Calculated properties

Si [Fd-3m], recoiling Si atom, bonded to 4 Si, 144-atom cell at 0 K, kicked about 3° off [210], 38° from pointing at a bonded neighbour, on a line that passes 1.4 Å from the Si atom 3.6 Å ahead, one trajectory after a recoil of 17.2 eV | r²SCAN molecular dynamics | recoil atom displacement after 37.73 fs: 2.78 Å | recoil atom displacement after 56.33 fs: 2.82 Å | recoil atom displacement after 85.44 fs: 2.73 Å
Si3N4, recoiling Si atom, β-Si3N4 structure, bonded to 4 N, 182-atom cell at 0 K, kicked along [-0.9 -0.1 1 -0.09], 56° from pointing at a bonded neighbour, on a line that passes 1.3 Å from the N atom 3.0 Å ahead, one trajectory after a recoil of 81 eV | r²SCAN molecular dynamics | recoil atom displacement after 3.35 fs: 0.77 Å | recoil atom displacement after 4.82 fs: 1.10 Å | recoil atom displacement after 7.38 fs: 1.64 Å | recoil atom displacement after 11.22 fs: 2.38 Å | recoil atom displacement after 16.23 fs: 3.24 Å | recoil atom displacement after 24.22 fs: 4.52 Å
SiC [P63mc, No. 186], C recoil, 4H polytype, on one of the polytype's inequivalent sites, bonded to 4 Si, 192-atom cell at 0 K, kicked about 3° off [11-20], 36° from pointing at a bonded neighbour, on a line that passes 0.2 Å from the C atom 3.1 Å ahead, one trajectory after a recoil of 20.6 eV | r²SCAN molecular dynamics | recoil atom displacement after 2.47 fs: 0.44 Å | recoil atom displacement after 3.72 fs: 0.64 Å | recoil atom displacement after 5.03 fs: 0.83 Å | recoil atom displacement after 7.22 fs: 1.09 Å | recoil atom displacement after 10.72 fs: 1.45 Å | recoil atom displacement after 16.62 fs: 1.95 Å
C [Fd-3m, No. 227], C recoil, single 39.1 eV recoil along [-1 -0.52 -0.09] in a 184-atom cell at 0 K, 4-fold C coordination, launched 43° from the vector to a bonded neighbour, initial line of flight passing 0.8 Å from the C atom 2.4 Å ahead | r²SCAN molecular dynamics | recoil atom displacement after 2.25 fs: 0.55 Å | recoil atom displacement after 3.17 fs: 0.75 Å | recoil atom displacement after 5.17 fs: 1.15 Å | recoil atom displacement after 7.45 fs: 1.55 Å | recoil atom displacement after 10.75 fs: 1.99 Å | recoil atom displacement after 15.98 fs: 2.22 Å
Al2O3, Al recoil, corundum structure, PKA coordinated by 6 O, 190-atom supercell at 0 K, recoil direction [1 -0.12 -0.88 -0.05], 38° from the direction to a bonded neighbor, impact parameter 0.8 Å with the Al atom 2.7 Å ahead, single trajectory, PKA energy 81 eV | r²SCAN molecular dynamics | recoil atom displacement after 3.28 fs: 0.78 Å | recoil atom displacement after 4.72 fs: 1.09 Å | recoil atom displacement after 7.32 fs: 1.60 Å | recoil atom displacement after 10.95 fs: 2.17 Å | recoil atom displacement after 16.36 fs: 2.55 Å | recoil atom displacement after 24.12 fs: 2.71 Å
SiGe [F-43m, No. 216], Ge recoil, one 17.2 eV recoil event along [-0.08 -1 -0.75] in a 144-atom cell at 0 K, 4-fold coordinated by Si, launched 33° from the vector to a bonded neighbour, initial line of flight passing 0.6 Å from the Ge atom 3.9 Å ahead | r²SCAN molecular dynamics | recoil atom displacement after 6.34 fs: 0.42 Å | recoil atom displacement after 8.07 fs: 0.54 Å | recoil atom displacement after 11.67 fs: 0.76 Å | recoil atom displacement after 17.68 fs: 1.08 Å | recoil atom displacement after 26.45 fs: 1.49 Å | recoil atom displacement after 39.77 fs: 2.02 Å
HfO2, recoiling O atom, monoclinic baddeleyite structure, axes a < b < c, β = 99°, bonded to 4 Hf, 192-atom cell at 0 K, kicked about 3° off [-100], 43° from pointing at a bonded neighbour, on a line that passes 1.2 Å from the O atom 2.2 Å ahead, one trajectory after a recoil of 20.6 eV | r²SCAN molecular dynamics (remark: may be off, as a trajectory didn't conserve energy well) | recoil atom displacement after 313.05 fs: 3.63 Å | recoil atom displacement after 470.55 fs: 3.62 Å
SiO2, recoiling O atom, α-quartz structure, bonded to 2 Si, 180-atom cell at 0 K, kicked along [-0.02 0.02 0.01 -1], 43° from pointing at a bonded neighbour, on a line that passes 1.1 Å from the Si atom 1.2 Å ahead, one trajectory after a recoil of 22.6 eV | r²SCAN molecular dynamics | recoil atom displacement after 2.73 fs: 0.44 Å | recoil atom displacement after 4.1 fs: 0.64 Å | recoil atom displacement after 5.55 fs: 0.83 Å | recoil atom displacement after 8.76 fs: 1.23 Å | recoil atom displacement after 12.19 fs: 1.61 Å | recoil atom displacement after 19.08 fs: 2.26 Å
GaAs [F-43m, No. 216], As recoil, single 15.7 eV recoil along [0.17 -1 0.01] in a 144-atom cell at 0 K, 4-fold Ga coordination, launched 48° from the vector to a bonded neighbour, initial line of flight passing 1.6 Å from the Ga atom 4.4 Å ahead | r²SCAN molecular dynamics | recoil atom displacement after 680.5 fs: 4.48 Å
MgO [Fm-3m, No. 225], Mg recoil, one 39.1 eV recoil event along [-0.03 0.87 1] in a 184-atom cell at 0 K, 6-fold coordinated by O, launched 41° from the vector to a bonded neighbour, initial line of flight passing 0.2 Å from the Mg atom 3.0 Å ahead | r²SCAN molecular dynamics | recoil atom displacement after 34.77 fs: 2.07 Å | recoil atom displacement after 52.1 fs: 1.96 Å | recoil atom displacement after 77.99 fs: 2.14 Å | recoil atom displacement after 114.6 fs: 2.79 Å | recoil atom displacement after 173.94 fs: 2.85 Å | recoil atom displacement after 256.44 fs: 2.96 Å
AlN [P63mc], recoiling N atom, wurtzite structure, bonded to 4 Al, 192-atom cell at 0 K, kicked along [-0.37 1 -0.63 0.32], 20° from pointing at a bonded neighbour, on a line that passes 0.7 Å from the Al atom 1.8 Å ahead, one trajectory after a recoil of 39.1 eV | r²SCAN molecular dynamics | recoil atom displacement after 292.74 fs: 3.08 Å
Ge [Fd-3m], recoiling Ge atom, bonded to 4 Ge, 144-atom cell at 0 K, kicked along [-1 -0.48 0.9], 16° from pointing at a bonded neighbour, on a line that passes 0.7 Å from the Ge atom 2.4 Å ahead, one trajectory after a recoil of 13.1 eV | r²SCAN molecular dynamics | recoil atom displacement after 668.45 fs: 1.54 Å